Relaxed structures from a DFT study of Nb on Si's site at the perfect screw dislocation in Si (Fd-3m)

They can include metastable forms and reference structures, such as a clean host or a free molecule. Learned potentials proposed many of the starting structures, and made any amorphous part.

The defect in the dipole's cell (NbSi575, net moment 1 μB), relaxed in r2SCAN:
576
Lattice="20.3435 -18.8596 1.9249 19.8426 18.8596 -1.9245 0 0 15.3992" pbc="T T T"
Si 28.887 9.814 -0.958
Si 13.287 8.966 -0.686
Si 26.653 9.073 -0.735
Si 13.28 6.611 -0.622
Si 24.412 13.008 -0.576
Si 17.763 5.877 -0.458
Si 24.437 5.927 -0.531
Si 19.973 9.04 -0.491
Si 15.506 9.773 -0.549
Si 22.194 9.845 -0.535
Si 15.505 12.13 -0.518
Si 22.188 12.203 -0.485
Si 19.981 6.684 -0.448
Si 17.723 12.933 -0.444
Si 17.791 3.523 -0.318
Si 17.702 15.288 -0.314
Si 19.912 16.104 -0.294
Si 15.734 0.367 -0.026
Si 39.064 0.388 0.004
Si 19.851 18.456 -0.05
Si 13.57 -0.452 0.05
Si 5.597 0.441 0.078
Si 28.789 0.539 0.287
Si 24.66 -3.478 0.403
Si 13.503 -2.811 0.36
Si 5.487 2.785 0.356
Si 34.52 3.466 0.385
Si 26.879 -2.679 0.544
Si 32.303 2.645 0.509
Si 11.319 -3.702 0.643
Si 7.719 3.509 0.608
Si 11.305 -6.021 0.718
Si 7.713 5.884 0.706
Si 29.147 -6.669 0.844
Si 30.013 6.67 0.844
Si 29.149 -9.034 0.922
Si 30.017 9.029 0.919
Si 9.054 -6.687 1.042
Si 9.93 9.018 0.976
Si 9.927 6.653 1.053
Si 31.362 -5.9 1.189
Si 27.75 3.687 1.246
Si 27.762 6.006 1.17
Si 12.165 9.762 1.195
Si 25.544 9.848 1.238
Si 31.353 -3.526 1.283
Si 14.409 5.846 1.349
Si 25.545 12.212 1.299
Si 6.763 -2.665 1.376
Si 12.204 2.679 1.352
Si 16.632 6.646 1.442
Si 23.322 6.708 1.405
Si 16.626 9.002 1.392
Si 23.317 9.065 1.373
Si 18.846 9.806 1.433
Si 14.382 12.913 1.395
Si 4.545 -3.489 1.497
Si 33.585 -2.803 1.531
Si 25.565 2.798 1.531
Si 14.424 3.488 1.495
Si 21.103 5.904 1.484
Si 18.838 12.162 1.476
Si 21.056 12.968 1.464
Si 10.286 -0.55 1.602
Si 18.915 2.737 1.641
Si 21.126 3.549 1.618
Si 21.029 15.321 1.602
Si 33.474 -0.458 1.807
Si 25.501 0.44 1.842
Si 23.336 -0.376 1.922
Si 2.199 0.413 1.901
Si 12.404 0.355 1.884
Si 18.988 0.387 1.907
Si 35.699 0.359 1.906
Si 16.78 -0.427 1.957
Si 6.677 -0.34 2.025
Si 19.158 -16.118 2.172
Si 21.374 -15.304 2.198
Si 21.28 -3.532 2.217
Si 16.83 -2.779 2.19
Si 21.359 -12.942 2.334
Si 14.619 -3.587 2.291
Si 23.492 -2.716 2.262
Si 35.656 2.703 2.26
Si 4.364 3.575 2.283
Si 16.877 -12.226 2.367
Si 23.578 -12.138 2.407
Si 16.832 -9.868 2.431
Si 19.08 -6.661 2.361
Si 14.63 -5.942 2.421
Si 21.31 -5.884 2.363
Si 14.653 -13.029 2.46
Si 23.637 -9.78 2.485
Si 19.017 -9.005 2.486
Si 25.804 -6.619 2.526
Si 10.154 -2.774 2.51
Si 12.408 -9.09 2.621
Si 25.84 -8.975 2.613
Si 12.415 -6.742 2.63
Si 28.047 -3.489 2.589
Si 31.151 3.48 2.554
Si 28.038 -5.857 2.71
Si 8.814 2.868 2.655
Si 31.148 5.845 2.693
Si 28.804 0.562 2.809
Si 8.711 0.562 2.93
Si 28.889 9.828 2.899
Si 7.934 -5.868 3.033
Si 11.06 5.85 3.047
Si 32.51 -6.747 3.112
Si 28.904 2.867 3.085
Si 26.659 9.073 3.144
Si 7.947 -3.499 3.152
Si 30.253 -2.768 3.231
Si 11.062 3.484 3.185
Si 13.284 6.636 3.234
Si 26.66 6.716 3.156
Si 13.279 8.999 3.171
Si 24.437 5.934 3.329
Si 15.505 9.781 3.301
Si 22.19 9.838 3.312
Si 15.498 12.137 3.332
Si 24.409 12.996 3.261
Si 34.713 -3.591 3.448
Si 17.756 5.87 3.389
Si 19.976 6.677 3.398
Si 19.969 9.033 3.355
Si 22.187 12.195 3.361
Si 17.717 12.941 3.408
Si 3.396 -2.72 3.479
Si 15.563 2.7 3.477
Si 17.78 3.514 3.528
Si 24.454 3.58 3.455
Si 17.693 15.297 3.539
Si 36.925 -2.785 3.55
Si 22.244 2.771 3.565
Si 19.905 16.107 3.56
Si 26.769 -0.338 3.714
Si 3.243 -0.38 3.816
Si 36.875 -0.432 3.779
Si 15.604 0.359 3.833
Si 22.291 0.422 3.835
Si 39.082 0.385 3.829
Si 19.832 18.457 3.824
Si 13.38 -0.458 3.932
Si 20.101 -0.396 3.863
Si 5.408 0.436 3.896
Si 32.499 0.357 3.855
Si 22.499 -16.096 4.096
Si 18.031 -15.344 4.131
Si 17.945 -3.545 4.139
Si 20.162 -2.746 4.112
Si 30.381 -0.546 4.138
Si 24.639 -3.482 4.248
Si 13.489 -2.802 4.21
Si 5.475 2.795 4.208
Si 34.519 3.488 4.246
Si 18.006 -12.987 4.27
Si 24.692 -12.93 4.335
Si 20.223 -12.171 4.258
Si 20.23 -9.814 4.331
Si 15.754 -6.723 4.334
Si 22.444 -6.652 4.308
Si 17.965 -5.893 4.276
Si 13.534 -12.243 4.432
Si 15.732 -9.082 4.374
Si 22.455 -9.009 4.361
Si 24.667 -5.845 4.403
Si 26.859 -2.663 4.366
Si 32.297 2.681 4.387
Si 26.916 -12.15 4.512
Si 13.52 -9.89 4.506
Si 26.945 -9.795 4.545
Si 11.258 -3.526 4.458
Si 7.66 3.684 4.496
Si 11.264 -5.901 4.554
Si 7.673 6.003 4.573
Si 29.155 -6.683 4.701
Si 30.015 6.651 4.685
Si 29.164 -9.042 4.783
Si 9.943 9.025 4.835
Si 30.01 9.014 4.765
Si 9.049 -6.668 4.901
Si 9.926 6.667 4.9
Si 31.405 -6.019 5.024
Si 27.801 5.884 5.034
Si 31.415 -3.701 5.097
Si 27.809 3.51 5.131
Si 12.168 9.778 5.077
Si 25.527 9.872 5.086
Si 6.773 -2.698 5.195
Si 12.214 2.649 5.229
Si 14.409 5.834 5.196
Si 16.627 9 5.24
Si 23.309 9.067 5.223
Si 25.53 12.225 5.153
Si 4.553 -3.508 5.332
Si 14.433 3.472 5.348
Si 21.095 5.909 5.333
Si 16.632 6.641 5.292
Si 23.313 6.711 5.257
Si 18.849 9.805 5.281
Si 18.843 12.162 5.321
Si 14.384 12.914 5.255
Si 21.063 12.97 5.31
Si 33.599 -2.811 5.379
Si 25.578 2.788 5.381
Si 21.04 15.326 5.446
Si 8.692 0.531 5.45
Si 18.906 2.74 5.487
Si 21.117 3.554 5.465
Si 33.664 -0.453 5.688
Si 6.573 -0.374 5.729
Si 18.967 0.389 5.735
Si 25.689 0.444 5.66
Si 16.775 -0.424 5.765
Si 23.463 -0.371 5.763
Si 2.197 0.412 5.798
Si 35.829 0.361 5.764
Si 12.301 0.324 5.878
Si 19.166 -16.125 6.017
Si 21.378 -15.314 6.039
Si 16.819 -2.771 6.038
Si 14.612 -3.592 6.137
Si 21.29 -3.526 6.069
Si 23.507 -2.713 6.119
Si 35.675 2.701 6.101
Si 4.358 3.574 6.137
Si 21.353 -12.956 6.169
Si 16.882 -12.211 6.219
Si 19.102 -9.044 6.246
Si 19.094 -6.687 6.197
Si 21.315 -5.882 6.209
Si 14.66 -13.015 6.319
Si 23.573 -12.152 6.256
Si 16.878 -9.853 6.271
Si 23.571 -9.796 6.298
Si 14.629 -5.947 6.262
Si 12.395 -9.089 6.447
Si 25.799 -9.014 6.431
Si 12.405 -6.731 6.432
Si 25.79 -6.652 6.366
Si 28.01 -3.5 6.41
Si 8.824 2.753 6.361
Si 31.122 3.481 6.432
Si 10.163 -2.883 6.504
Si 28.014 -5.866 6.551
Si 31.133 5.85 6.551
Si 30.36 -0.578 6.658
Si 28.879 9.814 6.741
Si 10.267 -0.578 6.781
Si 7.916 -5.862 6.892
Si 30.258 -2.884 6.936
Si 11.044 5.845 6.89
Si 32.506 -6.727 7.011
Si 7.916 -3.497 7.031
Si 11.031 3.478 7.007
Si 26.649 6.725 6.958
Si 13.29 8.965 7.016
Si 26.648 9.073 6.965
Si 28.914 2.756 7.077
Si 13.281 6.61 7.078
Si 24.411 13.008 7.124
Si 17.763 5.879 7.242
Si 24.435 5.927 7.169
Si 19.972 9.041 7.208
Si 15.507 9.772 7.151
Si 22.194 9.845 7.165
Si 15.504 12.129 7.182
Si 22.188 12.203 7.215
Si 34.709 -3.593 7.304
Si 3.417 -2.728 7.317
Si 15.579 2.713 7.337
Si 24.448 3.572 7.3
Si 19.981 6.685 7.252
Si 17.722 12.931 7.256
Si 36.919 -2.785 7.411
Si 22.236 2.768 7.405
Si 17.79 3.525 7.383
Si 17.701 15.285 7.384
Si 19.912 16.1 7.405
Si 32.394 0.322 7.56
Si 22.287 0.415 7.637
Si 19.851 18.45 7.648
Si 3.377 -0.388 7.666
Si 20.08 -0.401 7.688
Si 26.664 -0.371 7.708
Si 36.872 -0.435 7.678
Si 15.731 0.374 7.676
Si 39.062 0.383 7.703
Si 13.569 -0.45 7.751
Si 5.598 0.439 7.775
Si 22.49 -16.093 7.952
Si 18.042 -15.34 7.976
Si 17.941 -3.562 7.978
Si 20.153 -2.751 7.955
Si 28.784 0.532 7.986
Si 18.013 -12.986 8.116
Si 20.232 -12.181 8.103
Si 17.964 -5.919 8.112
Si 24.645 -3.504 8.101
Si 13.501 -2.81 8.061
Si 5.489 2.784 8.053
Si 34.524 3.468 8.083
Si 24.689 -12.929 8.194
Si 20.225 -9.825 8.157
Si 15.749 -9.082 8.212
Si 22.446 -9.019 8.206
Si 15.745 -6.725 8.184
Si 22.439 -6.662 8.156
Si 24.662 -5.862 8.249
Si 26.866 -2.695 8.242
Si 32.305 2.646 8.207
Si 13.522 -12.231 8.283
Si 13.52 -9.867 8.345
Si 11.317 -3.701 8.343
Si 7.72 3.508 8.306
Si 26.905 -12.129 8.407
Si 26.911 -9.778 8.405
Si 11.304 -6.02 8.418
Si 7.712 5.883 8.404
Si 29.146 -6.671 8.544
Si 30.01 6.668 8.542
Si 29.147 -9.035 8.624
Si 30.01 9.028 8.614
Si 9.052 -6.686 8.742
Si 9.929 9.016 8.675
Si 9.927 6.652 8.753
Si 31.36 -5.902 8.889
Si 27.748 3.684 8.944
Si 27.759 6.003 8.869
Si 12.164 9.76 8.895
Si 25.542 9.849 8.939
Si 31.352 -3.527 8.983
Si 25.544 12.213 8.999
Si 6.763 -2.665 9.076
Si 12.204 2.679 9.052
Si 14.409 5.848 9.05
Si 16.632 6.647 9.142
Si 23.322 6.708 9.105
Si 16.628 9.003 9.093
Si 23.316 9.065 9.073
Si 18.847 9.807 9.134
Si 14.38 12.91 9.095
Si 4.545 -3.489 9.197
Si 33.583 -2.805 9.23
Si 25.563 2.794 9.23
Si 14.424 3.49 9.197
Si 21.103 5.904 9.184
Si 18.839 12.162 9.176
Si 21.056 12.967 9.164
Si 10.285 -0.549 9.302
Si 18.915 2.738 9.341
Si 21.126 3.549 9.317
Si 21.029 15.321 9.302
Si 33.472 -0.461 9.506
Si 25.498 0.435 9.541
Si 23.334 -0.381 9.62
Si 2.204 0.394 9.59
Si 12.404 0.355 9.585
Si 18.987 0.388 9.607
Si 35.697 0.356 9.605
Si 16.779 -0.425 9.656
Si 6.676 -0.34 9.724
Si 19.158 -16.125 9.871
Si 21.371 -15.312 9.891
Si 21.277 -3.54 9.914
Si 16.828 -2.776 9.886
Si 21.348 -12.956 10.021
Si 19.087 -6.703 10.044
Si 14.618 -3.588 9.99
Si 23.488 -2.723 9.96
Si 35.653 2.699 9.958
Si 4.363 3.57 9.979
Si 16.878 -12.224 10.065
Si 23.565 -12.149 10.108
Si 16.869 -9.865 10.121
Si 23.564 -9.79 10.15
Si 19.092 -9.063 10.07
Si 14.63 -5.944 10.12
Si 21.305 -5.894 10.055
Si 14.654 -13.028 10.158
Si 25.791 -6.628 10.221
Si 10.153 -2.773 10.211
Si 12.399 -9.091 10.312
Si 25.786 -8.984 10.285
Si 12.414 -6.742 10.328
Si 28.039 -3.496 10.287
Si 31.149 3.478 10.252
Si 28.028 -5.864 10.408
Si 8.814 2.868 10.355
Si 31.146 5.843 10.391
Si 28.801 0.559 10.508
Si 8.71 0.562 10.63
Si 28.889 9.828 10.597
Si 7.933 -5.867 10.733
Si 11.059 5.85 10.746
Si 32.509 -6.749 10.812
Si 28.902 2.864 10.783
Si 26.659 9.073 10.843
Si 7.945 -3.498 10.852
Si 30.247 -2.774 10.929
Si 11.061 3.484 10.884
Si 13.284 6.637 10.934
Si 26.66 6.715 10.856
Si 13.279 8.999 10.871
Si 24.437 5.932 11.028
Si 15.505 9.781 11.001
Si 22.191 9.838 11.013
Si 15.498 12.137 11.032
Si 24.409 12.997 10.963
Si 34.711 -3.594 11.147
Si 17.757 5.87 11.09
Si 19.976 6.677 11.098
Si 19.97 9.033 11.056
Si 22.187 12.195 11.062
Si 17.717 12.94 11.108
Si 36.923 -2.791 11.249
Si 3.396 -2.721 11.18
Si 15.563 2.7 11.177
Si 17.78 3.513 11.228
Si 24.454 3.578 11.154
Si 17.693 15.296 11.239
Si 22.244 2.769 11.264
Si 19.905 16.106 11.261
Si 26.767 -0.341 11.413
Si 3.242 -0.382 11.516
Si 36.872 -0.439 11.477
Si 15.605 0.358 11.532
Si 22.291 0.419 11.533
Si 39.079 0.375 11.527
Si 19.832 18.456 11.525
Si 13.38 -0.459 11.632
Si 20.101 -0.401 11.561
Si 5.407 0.435 11.596
Si 32.495 0.352 11.554
Si 22.507 -16.124 11.773
Si 18.028 -15.353 11.829
Si 17.947 -3.558 11.824
Si 20.162 -2.752 11.809
Si 30.377 -0.551 11.836
Si 24.636 -3.487 11.947
Si 13.489 -2.803 11.909
Si 5.474 2.794 11.906
Si 34.513 3.481 11.945
Si 18.003 -12.996 11.967
Si 24.688 -12.934 12.034
Si 20.224 -12.194 11.954
Si 20.219 -9.835 11.986
Si 15.725 -9.087 12.048
Si 15.752 -6.729 12.033
Si 22.438 -6.658 12.005
Si 17.967 -5.91 11.955
Si 13.531 -12.246 12.127
Si 22.436 -9.016 12.058
Si 24.661 -5.85 12.101
Si 26.855 -2.666 12.064
Si 32.293 2.676 12.085
Si 26.912 -12.152 12.207
Si 13.514 -9.893 12.189
Si 26.918 -9.797 12.221
Si 11.257 -3.526 12.157
Si 7.658 3.685 12.194
Si 11.264 -5.901 12.253
Si 7.671 6.004 12.271
Si 29.148 -6.686 12.398
Si 30.017 6.65 12.384
Si 29.145 -9.044 12.471
Si 9.934 9.026 12.527
Si 30.014 9.014 12.461
Si 9.049 -6.669 12.6
Si 9.924 6.667 12.598
Si 31.4 -6.024 12.722
Si 27.802 5.884 12.733
Si 31.41 -3.706 12.795
Si 27.81 3.51 12.83
Si 12.162 9.778 12.773
Si 25.529 9.872 12.787
Si 6.773 -2.697 12.896
Si 12.214 2.649 12.929
Si 14.409 5.833 12.896
Si 16.627 9 12.94
Si 23.311 9.067 12.924
Si 25.53 12.225 12.853
Si 4.552 -3.506 13.035
Si 14.433 3.471 13.048
Si 21.096 5.907 13.033
Si 16.631 6.641 12.992
Si 23.313 6.71 12.956
Si 18.849 9.805 12.981
Si 18.843 12.163 13.021
Si 14.383 12.913 12.955
Si 21.063 12.971 13.011
Si 33.594 -2.82 13.078
Si 25.578 2.788 13.08
Si 21.04 15.327 13.147
Si 8.691 0.532 13.151
Si 18.906 2.737 13.186
Si 21.117 3.553 13.164
Si 33.656 -0.464 13.387
Si 6.572 -0.373 13.429
Si 18.968 0.386 13.433
Si 25.689 0.445 13.359
Si 16.777 -0.432 13.46
Si 23.464 -0.37 13.461
Si 35.821 0.344 13.462
Si 2.196 0.411 13.501
Si 12.301 0.324 13.578
Si 19.162 -16.138 13.714
Si 21.389 -15.366 13.711
Si 16.823 -2.781 13.729
Si 21.371 -13.026 13.832
Si 19.03 -9.015 13.841
Si 14.614 -3.594 13.835
Si 21.291 -3.528 13.768
Si 23.508 -2.711 13.819
Si 35.656 2.678 13.8
Si 4.358 3.572 13.837
Si 16.872 -12.22 13.911
Si 19.09 -6.667 13.893
Si 21.319 -5.884 13.908
Si 14.653 -13.021 14.016
Si 23.569 -12.167 13.958
Si 16.837 -9.862 13.955
Si 23.571 -9.809 13.982
Si 14.629 -5.949 13.96
Si 12.4 -9.091 14.14
Si 25.799 -9.02 14.122
Si 12.406 -6.733 14.13
Si 25.785 -6.653 14.065
Si 28.008 -3.501 14.109
Si 8.822 2.754 14.061
Si 31.123 3.482 14.131
Si 10.164 -2.883 14.203
Si 28.011 -5.869 14.25
Si 31.134 5.851 14.25
Si 30.358 -0.58 14.357
Si 10.267 -0.578 14.48
Si 7.917 -5.863 14.592
Si 30.257 -2.886 14.635
Si 11.043 5.846 14.589
Si 32.504 -6.727 14.71
Si 7.916 -3.498 14.731
Si 11.03 3.478 14.706
Si 26.651 6.725 14.658
Si 28.917 2.761 14.777
Si 34.709 -3.593 15.004
Si 3.415 -2.723 15.021
Si 15.58 2.708 15.035
Si 24.449 3.573 14.999
Si 36.92 -2.784 15.112
Si 22.237 2.768 15.104
Si 32.392 0.32 15.259
Si 22.287 0.416 15.337
Si 3.373 -0.379 15.374
Si 20.081 -0.402 15.387
Si 26.67 -0.36 15.407
Si 36.874 -0.434 15.378
Si 22.49 -16.094 15.653
Si 18.018 -15.372 15.672
Si 17.941 -3.56 15.675
Si 20.154 -2.752 15.655
Si 17.972 -13.027 15.81
Si 20.217 -12.356 15.755
Si 17.961 -5.915 15.814
Si 24.693 -12.931 15.894
Nb 20.27 -9.853 15.871
Si 15.741 -9.08 15.909
Si 22.611 -8.947 15.946
Si 15.743 -6.723 15.884
Si 22.467 -6.612 15.863
Si 13.523 -12.231 15.983
Si 13.516 -9.866 16.046
Si 24.687 -5.828 15.953
Si 26.907 -12.129 16.107
Si 26.913 -9.777 16.104
